First-principles data

When an MFM capacitor at V = 0 (film: Pca21 Hf0.5Zr0.5O2 (001), both electrodes: Mo (110)) (8 cation planes thick, ordered alloy, bcc Mo strained to fit the film, abrupt single-domain model, polarization counted from cubic fluorite, with 1/2 O added and 1/2 H added for each outermost cation at its top interface, polarized away from the top interface) is calculated with PBEsol with a finer k-mesh on r2SCAN+rVV10 geometries (remark: not checked against measurements; includes any change in the interface's reconstruction), the energy change from the stoichiometric interface (relative to O2 and H2 at 0 K, uncorrected) is -4.43 eV per OH added.
When an MFM capacitor at V = 0 (film: Pca21 Hf0.5Zr0.5O2 (111), both electrodes: Ru (0001)) (6 cation planes thick, ordered alloy, hcp Ru strained to fit the film, abrupt single-domain model, polarization counted from cubic fluorite, with 1/2 O added and 1/2 H added for each outermost cation at its top interface, polarized away from the top interface) is calculated with LDA on r2SCAN+rVV10 geometries (remark: not checked against measurements; includes any change in the interface's reconstruction), the energy change from the stoichiometric interface (relative to O2 and H2 at 0 K, uncorrected) is -3.14 eV per OH added.